Within PBEsol, monoclinic InAl5P2As4 in Cm, monoclinic is found to have a formation enthalpy of -0.4 eV/atom.
monoclinic Sr2CaBr6 in C2/m, monoclinic (ε_[001] = +1.5%, uniaxial) was studied in r2SCAN0, where its calculated energy gap equals 6.5 eV.
Within r2SCAN, monoclinic Au6In2Ag in C2/m, monoclinic is found to have a formation enthalpy of -0.1 eV/atom.
Within HSE06, Rh2In2Sn in P-3m1 is found to have a B0 of 138 GPa.
Within WC, tetragonal VRu3 in I4/mmm, tetragonal is found to have an electronic DOS in a window of about ±0.2 eV centered on the Fermi energy of 1.124 states/eV per atom and a mean Fermi velocity ⟨vF⟩ of 4.188 10⁵ m/s.
Within PBEsol, hexagonal MgAuP in P6_3/mmc, hexagonal is found to have an electronic DOS in a window of about ±0.2 eV centered on the Fermi energy of 0.203 states/eV per atom.
Within HSE06, tetragonal MgHgSi2P4 in I-4, tetragonal is found to have a calculated energy gap of 2.2 eV.
orthorhombic SnAlF5 in Immm, orthorhombic was studied in PBEsol, where its strong-absorption onset (α = 10 μm⁻¹) equals 4.176 eV, its optical reflectivity at a wavelength of 589 nm equals 7.055 %, its refractive index at 589 nm equals 1.723, its extinction coefficient at 589 nm equals 0.000, its refractive index at 193 nm equals 1.037 and its extinction coefficient at 193 nm equals 0.991.